Computed values

compound; system; theory; remark; result
Hf(NEtMe)4 adsorbed on α-cristobalite SiO2(101) with 2.4 OSiMe3 and 2.4 OH per nm²; coverage 0.61 per nm², intact; r2SCAN+rVV10; "not checked against measurements; one of several forms of this termination"; E_ads (negative for stable adsorption) -0.72 eV
trimethyl(pyrrolidino)silane adsorbed on Si(100)-(2×1), with one H on each dimer atom; coverage 0.85 per nm², intact; RPBE-D3//r2SCAN+rVV10; not checked against measurements; E_ads (negative for stable adsorption) -0.51 eV
bis(N,N'-diisopropylacetamidinato)nickel adsorbed on hydroxylated α-Al2O3(0001), with 15.3 bridging OH per nm²; adsorbed as the whole molecule, 0.73 per square nanometre; HSE06-D3//r2SCAN+rVV10; not checked against measurements; E_ads (negative for stable adsorption) -1.42 eV
Si(OEt)4 adsorbed on bare monoclinic HfO2(-111); adsorbed as the whole molecule, 0.76 per square nanometre; ωB97M-V//r2SCAN+rVV10; not checked against measurements; E_ads (negative for stable adsorption) -3.51 eV
SiHCl3 adsorbed on bare Si0.5Ge0.5(100), with buckled dimers (p(2×2)); coverage 0.82 per nm², intact; HSE06-D3//r2SCAN+rVV10; "the same calculation in r2SCAN+rVV10 missed its lab check; one random arrangement of the alloy; at best metastable, as a reacted form is lower in r2SCAN+rVV10"; E_ads (negative for stable adsorption) -0.67 eV
TaCl5 adsorbed on β-Si3N4(0001) with 6.0 NH2 and 6.0 NH per nm²; coverage 0.67 per nm², intact; RPBE-D3//r2SCAN+rVV10; "not checked against measurements; a bond of the surface opens"; E_ads (negative for stable adsorption) -1.53 eV
MoOBr adsorbed on the Mo (321) facet; -; rev-vdW-DF2; "this method missed its lab check; some starts fell apart, so it may be short-lived"; "adsorption energy (negative values indicate binding) -7.09 eV; formation energy ΔEf with respect to solid molybdenum and gaseous HBr, H₂O and H₂ -3.70 eV"